{"compound": "FePdNi2", "space_group": "P4/mmm", "method": "MS1", "ΔH_f [eV per atom]": -0.12}